With r²SCAN, we obtain for LaMg₂H₇ (space group P4₁2₁2) a bulk/shear modulus ratio of 1.41, a vl of 6.24 km/s, a sound velocity vT (shear mode) of 3.77 km/s, a mean acoustic wave velocity of 4.17 km/s, a Debye temp. of 584 K and a minimum lattice thermal conductivity κ_min of 1.7 W/m-K.

With HSE, we obtain for K₂Mg(SeO₄)₂·6H₂O (space group P2₁/c) a calculated minimum direct band gap of 6.25 eV and a bandgap calculated with spin–orbit coupling (SOC) of 6.25 eV.

With r²SCAN, we obtain for Y₅BiS₄ (space group C2/m) a L* of 59, a CIELAB a* of 18, a b* (CIELAB color) of 7 and a C* of 19.

With r²SCAN, we obtain for RbHP₂O₆ (space group C2/c) an energy offset between the first and second valence bands of 0.01 eV.

Calculations on ScNi₆P₄ (space group P6̄m2) with r²SCAN (remark: metallic, and in good metals electrons carry most of the heat) yield an electronic thermal conductivity from the Wiedemann–Franz law at room temperature of 21 W/m-K, a bulk/shear modulus ratio of 2.70, a vl of 6.51 km/s, a sound velocity vT (shear mode) of 3.24 km/s, a mean acoustic wave velocity of 3.64 km/s, a Debye temp. of 475 K and a minimum lattice thermal conductivity κ_min of 1.4 W/m-K.

Calculations on TiCu2Zn4 (space group Cmmm) with r²SCAN yield a magnitude of e²qQ/h at the Cu site of 12.5 MHz and a frequency of the uppermost Cu NQR line of 6.53 MHz.

Calculations on PuCu₂Si₂ (space group I4/mmm) with r²SCAN yield a 6d-projected local density of states at the Fermi level per eV per plutonium atom of 0.21, a 5f-projected local density of states at the Fermi level per eV per plutonium atom of 0.96, a 3d-projected local density of states at the Fermi level per eV per copper atom of 0.060 and a 3p-projected local density of states at the Fermi level per eV per silicon atom of 0.14.

Calculations on Ti₂WFe (space group P4/mmm) with r²SCAN yield an absolute local spin moment on Ti including SOC of 0.47 μ_B and an absolute local spin moment on Fe including SOC of 2.02 μ_B.

Calculations on RbTl₂Br₃ (space group Immm) with r²SCAN+rVV10 yield a hole effective mass along the b axis of 0.41 m_0, a mh* along a of 1.6 m_0 and a hole effective mass along c of 3.3 m_0.

With r²SCAN+rVV10, we obtain for C₄H₁₀I₃NOPb (space group P2₁2₁2₁) a closest N–H contact distance of 1.03 Å, a closest H–C contact distance of 1.09 Å, a closest C–O contact distance of 1.42 Å, a closest H–I contact distance of 2.78 Å and a closest Pb–I contact distance of 3.16 Å.

Calculations on Na₂AgPtO₄ (space group P2/m) with r²SCAN shifted to the HSE06 gap yield a zero-frequency electronic refractive index of 2.52, an electronic part of the relative permittivity (εel) of 6.34, a n(589 nm) of 1.88, a Δn(λ → ∞) of 0.668, a birefringence value (Δn) at λ = 589 nm of 0.433 and an E_onset (direct absorption, α = 1/μm) of 1.86 eV.

With r²SCAN, we obtain for Ti₅Ta (space group P6̄2m) (remark: elastically unstable) a density of 6.65 g/cm3.

Calculations on CaZn₂(PO₄)₂ (space group P1̄) with r²SCAN yield a bulk/shear modulus ratio of 2.13, a vl of 5.50 km/s, a sound velocity vT (shear mode) of 2.96 km/s, a mean acoustic wave velocity of 3.30 km/s, a Debye temp. of 422 K and a minimum lattice thermal conductivity κ_min of 1.2 W/m-K.

With r²SCAN shifted to the HSE06 gap, we obtain for CsEuW2O8 (space group C2/c) a zero-frequency electronic refractive index of 2.04, an electronic part of the relative permittivity (εel) of 4.14, a n(589 nm) of 2.10, a Δn(λ → ∞) of 0.057, a birefringence value (Δn) at λ = 589 nm of 0.070 and a Vd of 17.

Calculations on Y₃PdIn₂Al₃ (space group P6̄2m) with r²SCAN yield a ΔEf of -0.72 eV per atom.

Calculations on La6Pt13Ga4 (space group Im-3m) with r²SCAN yield a Fermi-level DOS including spin-orbit effects of 0.29 per eV per atom.